Within r²SCAN + SOC, free carriers (electrons) in BaAs2O6 in C2/c is found to have a thermopower at 900 K for a doping level of 1e+18 cm⁻³ of -556 μV K⁻¹, a thermopower at 900 K for a doping level of 1e+19 cm⁻³ of -359 μV K⁻¹, a thermopower at 900 K for a doping level of 1e+20 cm⁻³ of -174 μV K⁻¹ and a thermopower at 900 K for a doping level of 1e+21 cm⁻³ of -40 μV K⁻¹.

Within r²SCAN + SOC, hole transport in Y2GeO4(CO3) in P-1 (remark: The holes are so heavy that they may hop rather than move in bands, which the calculation assumes) is found to have a thermopower at 900 K for a doping level of 1e+18 cm⁻³ of 790 μV K⁻¹, a thermopower at 900 K for a doping level of 1e+19 cm⁻³ of 591 μV K⁻¹, a thermopower at 900 K for a doping level of 1e+20 cm⁻³ of 392 μV K⁻¹ and a thermopower at 900 K for a doping level of 1e+21 cm⁻³ of 188 μV K⁻¹.